First-principles data

Lu3Ru2Pd [P4/mmm] by DFT (r2SCAN) → abs(CQ) for Pd 101 MHz, highest ν_NQR(Pd) 30.2 MHz
Ga₄As₃N [P-43m, no. 215] by DFT (r2SCAN) → abs(CQ) for As 61.0 MHz, highest ν_NQR(As) 30.5 MHz, Vzz at the N nucleus 0.00 ×10²¹ V/m²
NaMnUSe₄ [Imma, no. 74] by r2SCAN+rVV10 → abs(CQ) for Mn 17.8 MHz, highest ν_NQR(Mn) 4.78 MHz
Zr5GaBi3 [P63/mcm] by DFT (r2SCAN) → abs(CQ) for Bi 158 MHz, highest ν_NQR(Bi) 25.6 MHz
MgZrIn₂ [Cmmm, no. 65] by DFT (r2SCAN) → abs(CQ) for Zr 28.9 MHz, highest ν_NQR(Zr) 8.60 MHz, Vzz at the In nucleus -15.6 ×10²¹ V/m², EFG asymmetry parameter η at the In site 0.44, abs(CQ) for In 290 MHz, highest ν_NQR(In) 47.6 MHz
CaY₂HfAs₄ [P2/m, no. 10] by DFT (r2SCAN) → abs(CQ) for Hf 663 MHz, highest ν_NQR(Hf) 141 MHz
CsNO₃ (cesium nitrate) [Pmmn, no. 59] by DFT (r2SCAN) → abs(CQ) for N 0.105 MHz, highest ν_NQR(N) 0.080 MHz
Ti₁₀Ga₃As₃ [P-62m, no. 189] by DFT (r2SCAN) → abs(CQ) for As 52.4 MHz, highest ν_NQR(As) 28.8 MHz
LaMg₂Ge₂ [P4/mmm, no. 123] by DFT (r2SCAN) → abs(CQ) for Mg 2.12 MHz, highest ν_NQR(Mg) 0.614 MHz, Vzz at the Ge nucleus 6.38 ×10²¹ V/m², EFG asymmetry parameter η at the Ge site 0.00, abs(CQ) for Ge 30.2 MHz, highest ν_NQR(Ge) 5.04 MHz
CaGa₂Ge [Pnma, no. 62] by DFT (r2SCAN) → abs(CQ) for Ge 23.0 MHz, highest ν_NQR(Ge) 3.73 MHz
HfNi₉Al₂ [P4/mmm, no. 123] by DFT (r2SCAN) → abs(CQ) for Al 0.170 MHz, highest ν_NQR(Al) 0.051 MHz
Nb₅Ga₂Al [I4/mcm, no. 140] by DFT (r2SCAN) → abs(CQ) for Al 0.959 MHz, highest ν_NQR(Al) 0.288 MHz